Computed values

- HfSi2 (Cmcm), (100) surface, C49 structure, axes c < a < b, 16.5 Å slab, relaxed in the 1×1 cell, a cut that shares one atomic plane's atoms between the two sides, with 1 Hf and 1 Si per cell outermost on one side and 1 Hf and 3 Si per cell on the other, on the side cut with 1 Hf and 3 Si per cell outermost, for the Si atom 0.89 Å below the outermost atom: DFT-r2SCAN (remark: r2SCAN probably overstates the clean faces' magnetism) z − z$_{bulk}$ (z along the outward surface normal) 0.01 Å, in-plane shift Δr$_∥$ from the bulk lattice site 0.39 Å, q$_{Bader}$ -0.61 e, d$_{min}$(Si-Si) 2.326 Å, atomic magnetic moment 0.00 μ_B
- Cu (Fm-3m), free-standing 1.14 nm thick (110) film, 9 atomic layers, with 5.5 N atoms/nm² adsorbed in an ordered layer on the top face, 300 K, current along [001]: PBEsol on rescaled r²SCAN geometries (remark: not checked against measurements) conductance per unit width in the ballistic limit (Fermi energy shifted by -0.2 eV) 8.00 G₀/nm, conductance per unit width in the ballistic limit (Fermi energy shifted by -0.1 eV) 8.96 G₀/nm, conductance per unit width in the ballistic limit (Fermi energy shifted by +0.1 eV) 8.96 G₀/nm, conductance per unit width in the ballistic limit (Fermi energy shifted by +0.2 eV) 9.35 G₀/nm
- wurtzite aluminum nitride (P6$_3$mc), B-for-Al substitution adjacent to an Al vacancy, charge -1, spin 1, about C1 symmetry, nucleus: Al with 4 N at 1.87 to 1.93 Å, 4.72 Å from the atom with the most spin: PBEsol on HSE06 geometries (remark: the isotropic part lacks core polarization) isotropic ²⁷Al HFCC -10.1 MHz, b(²⁷Al) = (A$_∥$ − A$_{iso}$)/2 0.42 MHz
- 4H-SiC(0001), with one OH on each top Si atom, ordered monolayer of the silanetriol C10H7F17O3Si (O-H* + R-Si(OH)3 → O-Si(OH)2R* + H2O, R = 1H,1H,2H,2H-perfluorodecyl), 3.49 molecules per nm², 2 per cell: r²SCAN+rVV10 on rev-vdW-DF2 geometries (remark: not checked against measurements; on the hexagonally stacked one of this polytype's two terraces; the silanes aren't cross-linked) SAM formation energy per molecule vs the unfunctionalized surface and gas-phase precursor (negative if exothermic) -1.31 eV
- rock salt AlN with Ca on 4.17% of the cation sites and Ge on 4.17% of the cation sites, stress-free, one quasi-random Al44Ca2Ge2N48 cell: DFT-r2SCAN (remark: not checked against measurements) lattice constant a 4.085 Å
- pseudomorphic Al$_{0.25}$Ga$_{0.75}$N/GaN(0001), N vacancy (charge +3; 6.1 Å into the Al0.25Ga0.75N from the interface at the Ga face (0001) of GaN; nearest its centre are Al at 2.4 Å, Ga at 2.4 Å and Ga at 2.4 Å) in a stack: PBEsol on HSE06 geometries (remark: atoms' shifts narrowly missed their lab check; one small model of the interface; the alloy is an ordered stand-in) defect-induced initial-state Al 2p core-level shift for one atom 2.4 Å from the defect center 1.70 eV, defect-induced Ga 2p core-level binding energy shift (initial-state approximation, mean of 2 atoms at 2.4 Å from the defect centre) 1.93 eV, defect-induced initial-state Ga 2p core-level shift for one atom 2.5 Å from the defect center 1.71 eV, average initial-state N 1s BE shift due to the defect for the 2 atoms in the lower-valued of 2 groups 3.1 Å from its center 1.16 eV, defect-induced ΔE$_B$(N 1s) (initial state, one atom 3.1 Å from the defect center, higher of 2 distinct values there) 1.26 eV, defect-induced initial-state Ga 2p core-level shift for one atom 3.2 Å from the defect center 1.18 eV
- V_O–H complex near the Ge(001)/GeO$_2$ interface, 0.4 Å into the amorphous GeO2 from interface 1: DFT-HSE06 (remark: one site in one model; the passivant doesn't stay bonded at the defect; this method missed its lab check) E$_t$ − E$_v$ (+1/-1), Ge 0.33 eV
- m-hafnium oxide, Lu-for-Hf substitution, charge 0, spin 1/2, about C1 symmetry, nucleus: O with 3 Hf at 2.04 to 2.16 Å, 2.71 Å from the atom with the most spin: DD-PBE0 on HSE06 geometries (remark: a lower, rearranged state exists) ¹⁷O isotropic hyperfine coupling constant -10.8 MHz, uniaxial hyperfine constant b of the oxygen-17 nucleus (A∥ = a + 2b) -13.1 MHz, e²qQ/h for ¹⁷O -1.49 MHz, local spin population from Voronoi analysis 0.076 electrons
- amorphous gallium zinc oxide with an atomic Ga:Zn ratio of 1:2, O atom (bonded to 2 Ga and 1 Zn at 1.81 to 2.08 Å), defect-free, quenched sample 7: DFT-r2SCAN (remark: such values missed their lab check; a learned potential made the glass; the sign means little, as η is near 1) C_Q(¹⁷O) -4.81 MHz, electric field gradient asymmetry parameter 0.98
- zinc blende boron nitride, K interstitial, in the lowest form on its migration path: DFT-PBEsol (remark: a rival form or path lies close; not checked against measurements) Ω$_{rel}$ for q = +1 with E$_F$ at the valence-band maximum 18.6 Å^3, Ω$_{rel}$ for q = +1 with E$_F$ at the conduction-band minimum 19.1 Å^3
- Cl-terminated Si$_{0.5}$Ge$_{0.5}$(100)-(2×1) (one Cl per dimer atom), one impact of a neutral 50 eV Kr atom, incident along the normal, on a line that passes 0.53 Å from Cl 2.0 Å above the top and 1.22 Å from Ge at the top, slab at 0 K, at the moment of the greatest force on the projectile: RPBE on r²SCAN geometries (remark: not checked against measurements; one trajectory, not a mean) E$_{pot}$ − E$_{pot}$(slab at rest, projectile at ∞) 17.22 eV
- gaseous EtPO3H2, name: ethylphosphonic acid: binary-encounter-Bethe (BEB) theory on Hartree-Fock orbitals with an ωB97M-V threshold (remark: this method missed its lab check) peak total electron-impact ionisation cross-section 12.2 Å²
- hydroxylated α-cristobalite SiO$_2$(101) (4.9 OH/nm², single silanols), etch step (*NH)SiF2(CH3) + HF(g) + NH3(g) → *NH2 + NH3(g) + SiF3(CH3)(g) (HF breaking the last Si-N back bond, with NH3 as the proton's relay), 1.63 nm² cell: transition-state theory on HSE06-D3(BJ)//r²SCAN+rVV10 with a ωB97M-V cluster correction (remark: r2SCAN+rVV10 missed its lab check on barriers; a lower path may exist; a proton is already shared or passed in the adsorbed state; the products lie above the transition state) log₁₀[k(25 °C)/s⁻¹] for reaction from the adsorbed complex 5.2, log₁₀[k(250 °C)/s⁻¹] for reaction from the adsorbed complex 8.8, log₁₀[k(600 °C)/s⁻¹] for reaction from the adsorbed complex 10.7
- N5 Ta4 (I4/m), H trapped at a vacancy of Ta: r²SCAN+rVV10 on rescaled r²SCAN geometries (remark: not checked against measurements) log₁₀ c$_v$ for 50% H trapping at 100 °C (c$_v$ in vacancies per host atom) -16.6, log₁₀ c$_v$ for 50% H trapping at 400 °C (c$_v$ in vacancies per host atom) -9.4, log₁₀ c$_v$ for 50% H trapping at 800 °C (c$_v$ in vacancies per host atom) -6.1
- the gas-phase ligand exchange SiHBr3 + AlH3 → SiH2Br2 + AlH2Br: ωB97X-D3(BJ) 298 K reaction entropy at 1 bar 19.5 J/(mol K), zero-point vibrational energy contribution to the heat of reaction 6.9 kJ/mol
- decomposition C$_2$H$_5$* → CH$_3$* + CH$_2$* on Si/Ti-terminated C54-structured TiSi$_2$(131) (axes a < b < c): optB88-vdW//rev-vdW-DF2 (remark: not checked against measurements) reaction energy with each species adsorbed separately -0.10 eV
- NiAl(110) (clean surface), C atom (bonded to H and 2 C; one of 4 alike) of adsorbed MgCp2 (with a ligand detached from its metal), coverage 1.08 per nm²: r²SCAN ΔSCF on r²SCAN+rVV10 geometries (remark: its lab check passed, but had no case like this; partly dissociated, with a bond stretched by over 18%) C 1s binding energy (referenced to the Fermi level, calibrated to one measured line) 283.89 eV
- In-Ga-Zn oxide (amorphous, 10:1:1 metal atomic ratio), O atom (bonded to 2 In and 1 Ga at 1.90 to 2.17 Å), defect-free, quenched sample 7: HSE06 on r²SCAN geometries (remark: such values missed their lab check; a learned potential made the glass) C_Q(¹⁷O) 5.20 MHz
- V_Se+O near the a-Al$_2$O$_3$/1L-WSe$_2$ interface, 1.6 Å into the monolayer WSe2 from interface 1: HSE06+D3(BJ) (remark: one site in one model; includes a wider rearrangement of the stack; an unsure charge correction; this method missed its lab check) ε(0/-2) − E$_{VBM}$ (monolayer WSe$_2$) 1.61 eV
- wet-etch reaction in which aqueous F⁻ breaks the Si-Si bond of silicon modeled as a Si(SiH$_3$)F$_2$-SiH$_3$ cluster, 4 further explicit waters, etchant at 1 mol/L, associative path: B3LYP-D4/C-PCM (remark: this method missed its lab check) G(top) − G(bottom) at 25 °C for the two points that set the ωB97M-V barrier 69.6 kJ/mol
- perovskite (CaTiO$_3$)_8 cell with 1 H inserted interstitially and Sc occupying 1 of the Ti positions, lowest arrangement found, stress-free, space group P1, pseudocubic axes a ≤ b ≤ c: DFT (LDA) (remark: the same calculation in PBEsol on the r2SCAN+rVV10 structure missed its lab check) high-frequency dielectric constant along a 5.95, electronic dielectric constant ε$_∞$ along b 5.65, optical-frequency dielectric constant for E ∥ c 5.79
- periclase (magnesium oxide), Zr-for-Mg substitution, charge 0, spin 1, about D4h symmetry, nucleus: Zr with 6 O at 2.21 to 2.28 Å, part of the defect and with the most spin: DFT-HSE06 (remark: not checked against measurements) ⁹¹Zr quadrupole coupling constant C$_Q$ 20.6 MHz, asymmetry parameter η 0.00
- rearranged form of fluorinated wurtzite ZnO(10-10), with F, after adsorbing 1.5 HF per nm², reaction HF(g) → HF(surface, split or whole), 1.34 nm² cell: HSE06//r²SCAN+rVV10 (remark: not checked against measurements; a rebuilt layer, which a real surface needn't reach) average ΔE of reaction over the coverage range from zero to the present coverage -0.56 eV, mean energy of reaction for raising the coverage from 0.7 per nm² to this value -0.53 eV
- short-circuited NbN(001)/Hf$_{0.5}$Zr$_{0.5}$O$_2$(001)/NbN(001) heterostructure with Hf$_{0.5}$Zr$_{0.5}$O$_2$ in the polar orthorhombic phase (Pca2_1), 8 cation planes thick, ordered alloy, rock-salt NbN strained to fit the film, abrupt single-domain model, polarization counted from cubic fluorite: PBEsol with a finer k-mesh on r²SCAN+rVV10 geometries (remark: the same calculation in r2SCAN+rVV10 missed its lab check; the electrode is strained by up to 6.6%; includes any change in the interface's bonding) ΔΦ$_B$ for electrons (P away from electrode − P toward electrode) 1.10 eV